Computed values

DFT (PBEsol) predicts that iron at the chromium position (Fe<sub>Cr</sub>) in cubic intermetallic CrAl in Fd-3m (1 in 16) (remark: doubtful) has a net spin magnetic moment per cell of 2.002 μ_B and a maximum local spin moment of 1.184 μ_B.
r²SCAN+D3(BJ) predicts that the (100) surface of InGa3Al2N6 in C2 (9.6 Å film) has an ionization energy of 5.88 eV.
DFT-LDA predicts that the (100) surface of Ba2MgB2S6 in C2/m (9.9 Å film) has a calculated band gap of 1.63 eV.
MS-B86bl gives Sb2OSSe in C2/m a directionally averaged hole effective mass (harmonic mean) of 0.836 m₀.
In the lab, V2O5 (Pmmn) shows an electron affinity of 6.46 eV. SG4 predicts that the (100) surface of α-V<sub>2</sub>O<sub>5</sub> in Pmmn (7.1 Å film) has an electron affinity of 5.51 eV.
DFT-LDA predicts that the (11-20) surface of Mo3Ru2Ni in P-6m2 (5.4 Å film) has a calculated band gap of 0.00 eV.
mBJ predicts that monoclinic Ta<sub>3</sub>NbN<sub>4</sub>O<sub>4</sub> in Cm (remark: doubtful) has an electron band mass of 2.00 m₀.
HISS gives the (010) surface of monoclinic calcium scandium osmium oxide (Ca<sub>2</sub>ScOsO<sub>6</sub>) in P2<sub>1</sub>/c (5.6 Å film) (remark: not the ground state) an ionization energy of 6.25 eV.
rVV10 predicts that tetragonal uranium palladium antimonide (UPdSb<sub>2</sub>) in P4/nmm has a DOS within ~0.4 eV of E<sub>F</sub> of 1.517 states/eV per atom and a maximum local spin moment of 1.843 μ_B.
HSE06 hybrid DFT gives tetragonal intermetallic LaSc<sub>3</sub>Zn<sub>4</sub> in P4/mmm a DOS within ~0.4 eV of E<sub>F</sub> of 0.644 states/eV per atom.
HSE06 hybrid DFT gives the (10-11) surface of Pd2CuSn4 in R-3m (3.7 Å film) a vacuum work function of 4.36 eV.
r2SCAN meta-GGA gives tetragonal Ba<sub>3</sub>CaAg<sub>4</sub>Se<sub>2</sub>Te<sub>2</sub>F<sub>4</sub> in I4mm an electron band mass of 0.31 m₀.